We ran harmonic transition-state theory on optB88-vdW//rev-vdW-DF2 on the reaction Ru(chd)* + O* → Ru* + cyclo[CH(O)CH2CH2CHCHCH]* on Ru(10-15) (chd: 1,3-cyclohexadiene) (remark: the same calculation in rev-vdW-DF2 missed its lab check on barriers; the barrier may be too low, as DFT didn't follow the whole path; the barrier may be far too high, as the path may not begin at the reactant's lowest pose; only an estimate, as no saddle converged) and found that its log10 of the forward rate constant in s⁻¹ at 200 °C, per site at unit coverages is -4.8, its log10 of the forward rate constant in s⁻¹ at 300 °C, per site at unit coverages is -1.6, its log10 of the forward rate constant in s⁻¹ at 400 °C, per site at unit coverages is 0.6 and its log10 of the reverse rate coefficient in s⁻¹ per surface site at 300 °C, for unit coverages of the reacting species is 10.5. We ran harmonic transition-state theory on optB88-vdW//rev-vdW-DF2 on CF₃C(O)₂CHC(O)CF₂O(ads) → CF₃C(O)₂CHC(O)CFO(ads) + F(ads) on the Cu(111) surface (remark: the same calculation in rev-vdW-DF2 missed its lab check on barriers; the saddle is mainly another motion than the bond's breaking) and found that its log10(k_1/s⁻¹), forward step, T = 200 °C is 10.4, its log10(k_1/s⁻¹), forward step, T = 300 °C is 10.8, its log10(k_1/s⁻¹), forward step, T = 400 °C is 11.1 and its log10 of the reverse rate coefficient in s⁻¹ per surface site at 300 °C, for unit coverages of the reacting species is 3.5. When cyclo[CH(SiCl₃)CHCHCHCH]* ⟶ (Cp)* + SiCl₃* on NiSi(111) with mixed Ni/Si termination is calculated with harmonic transition-state theory on RPBE//rev-vdW-DF2, the log10(k_1/s⁻¹), forward step, T = 200 °C is -1.6, the log10(k_1/s⁻¹), forward step, T = 300 °C is 1.1, the log10(k_1/s⁻¹), forward step, T = 400 °C is 3.0, the log10 of the reverse rate coefficient in s⁻¹ per surface site at 300 °C, for unit coverages of the reacting species is -4.4 and the log10 of the reaction probability per incident gas molecule at 300 °C is -14.1. When the reaction CHCHCHC* + O* → CCHCHC* + OH* on Rh(211) is calculated with harmonic transition-state theory on rev-vdW-DF2 (remark: this method missed its lab check on barriers), the log10 of the forward rate constant in s⁻¹ at 200 °C, per site at unit coverages is 2.4, the log10 of the forward rate constant in s⁻¹ at 300 °C, per site at unit coverages is 4.2, the log10 of the forward rate constant in s⁻¹ at 400 °C, per site at unit coverages is 5.6 and the log10 of the reverse rate coefficient in s⁻¹ per surface site at 300 °C, for unit coverages of the reacting species is 2.1. When the reaction Ir(EtCp)(CO)2* → Ir(cyclo[C(CHCH3)CHCHCHCH])(CO)2* + H* on Ir(111) is calculated with harmonic transition-state theory on rev-vdW-DF2 (remark: this method missed its lab check on barriers), the log10(k_1/s⁻¹), forward step, T = 200 °C is 8.7, the log10(k_1/s⁻¹), forward step, T = 300 °C is 9.5, the log10(k_1/s⁻¹), forward step, T = 400 °C is 10.0, the log10 of the reverse rate coefficient in s⁻¹ per surface site at 300 °C, for unit coverages of the reacting species is 3.3 and the log10 of the reaction probability per incident gas molecule at 300 °C is 0.0. We ran harmonic transition-state theory on RPBE//rev-vdW-DF2 on MoOF₂(ads) → MoF₂(ads) + O(ads) on the Mo(321) surface and found that its log10(k_1/s⁻¹), forward step, T = 200 °C is 8.3, its log10(k_1/s⁻¹), forward step, T = 300 °C is 9.1, its log10(k_1/s⁻¹), forward step, T = 400 °C is 9.7 and its log10 of the reverse rate coefficient in s⁻¹ per surface site at 300 °C, for unit coverages of the reacting species is 6.6. When the reaction Ta(CH2)(CH3)2Cl2* → Ta(CH3)2Cl2* + CH2* on N-terminated ε-TaN(10-11) is calculated with harmonic transition-state theory on RPBE//rev-vdW-DF2, the log10(k_1/s⁻¹), forward step, T = 200 °C is 8.7, the log10(k_1/s⁻¹), forward step, T = 300 °C is 9.5, the log10(k_1/s⁻¹), forward step, T = 400 °C is 10.0 and the log10 of the reverse rate coefficient in s⁻¹ per surface site at 300 °C, for unit coverages of the reacting species is 6.7. When the reaction AlClF* → AlCl* + F* on Al-terminated γ-TiAl(110) is calculated with harmonic transition-state theory on r2SCAN+rVV10//rev-vdW-DF2 (remark: the same calculation in rev-vdW-DF2 missed its lab check on barriers; the slab's lower magnetic state isn't used), the log10(k_1/s⁻¹), forward step, T = 200 °C is 6.1, the log10(k_1/s⁻¹), forward step, T = 300 °C is 7.3, the log10(k_1/s⁻¹), forward step, T = 400 °C is 8.2 and the log10 of the reverse rate coefficient in s⁻¹ per surface site at 300 °C, for unit coverages of the reacting species is 10.7. When the elementary step CH₂OH* → CH₂* + OH* on NiAl(110) with mixed Al/Ni termination is calculated with harmonic transition-state theory on rev-vdW-DF2 (remark: this method missed its lab check on barriers), the log10(k_1/s⁻¹), forward step, T = 200 °C is 8.8, the log10(k_1/s⁻¹), forward step, T = 300 °C is 9.6, the log10(k_1/s⁻¹), forward step, T = 400 °C is 10.2 and the log10 of the reverse rate coefficient in s⁻¹ per surface site at 300 °C, for unit coverages of the reacting species is 3.2. We ran harmonic transition-state theory on RPBE//rev-vdW-DF2 on the reaction Mo(NH2)F5* → Mo(HF)(NH)F4* on Mo/N-terminated β-Mo2N(001) (remark: only an estimate, as no saddle converged; further bonds break past the saddle) and found that its log10(k_1/s⁻¹), forward step, T = 200 °C is 1.9, its log10(k_1/s⁻¹), forward step, T = 300 °C is 4.0 and its log10(k_1/s⁻¹), forward step, T = 400 °C is 5.5. We ran harmonic transition-state theory on optB88-vdW//rev-vdW-DF2 on SiI₂OCH₃(ads) → SiIOCH₃(ads) + I(ads) on Si-terminated TaSi₂(10-12) (remark: the same calculation in rev-vdW-DF2 missed its lab check on barriers) and found that its log10(k_1/s⁻¹), forward step, T = 200 °C is 9.5, its log10(k_1/s⁻¹), forward step, T = 300 °C is 10.0 and its log10(k_1/s⁻¹), forward step, T = 400 °C is 10.3. We ran harmonic transition-state theory on RPBE//rev-vdW-DF2 on dissociation of adsorbed SiH₂Br₂ into SiH₂Br* and Br* on Si-terminated t-MoSi₂(112) (tetragonal) (remark: the reactant is unbound in this method, so this means little) and found that its log10(k_1/s⁻¹), forward step, T = 200 °C is 9.2, its log10(k_1/s⁻¹), forward step, T = 300 °C is 9.7 and its log10(k_1/s⁻¹), forward step, T = 400 °C is 10.1. We ran harmonic transition-state theory on optB88-vdW//rev-vdW-DF2 on the CH₃Cl* → CH₃* + Cl* step on the Si-terminated IrSi(011) slab (axes b < a < c) (remark: the same calculation in rev-vdW-DF2 missed its lab check on barriers) and found that its log10(k_1/s⁻¹), forward step, T = 200 °C is 5.8, its log10(k_1/s⁻¹), forward step, T = 300 °C is 6.9, its log10(k_1/s⁻¹), forward step, T = 400 °C is 7.7, its log10 of the reverse rate coefficient in s⁻¹ per surface site at 300 °C, for unit coverages of the reacting species is -10.0 and its log10 of the reaction probability per incident gas molecule at 300 °C is -4.0.